Computed values

## NiAgAl₂ (R3m), +3% biaxial strain in the (0001) plane, other dimensions held
PBEsol results
remark: doubtful
ΔE vs. the undeformed cell: 19.17 meV per atom

## Zr₄CN₃ (Pm3̄m)
PBEsol results
K0: 262 GPa

## ζ-Nb₂O₅, -1.6% uniaxial strain along [010]
PBE results
harmonic mean of the directional hole effective masses: 3.178 m0

## YLaSiGeO₇ (P1)
PBE results
effective mass of electrons: 0.50 m0

## Na5Cl4Br (R-3m), -0.75% biaxial strain in the (0001) plane
PET-OMat-S (machine-learned potential) results
volume per atom: 23.7 Å³/atom

## ZrSiO₄ (P321)
PBEsol results
formation energy from the elements: -2.94 eV per atom
experimental value: ZrSiO4 (phase not stated): formation enthalpy -2033.4 kJ/mol (298 K)

## WSi₂ (P4/mmm)
r2SCAN results
near-Fermi-level density of states (DOS, window half-width ≈ 0.2 eV): 0.489 states/eV per atom

## AgLi5AlSn (R3m), -2.4% uniaxial strain along [0001]
PBEsol results
near-Fermi-level density of states (DOS, window half-width ≈ 0.2 eV): 0.323 states/eV per atom
ΔE vs. the undeformed cell: 3.147 meV per atom
longitudinal stress in uniaxial tension (+) or compression (−): -2.405 GPa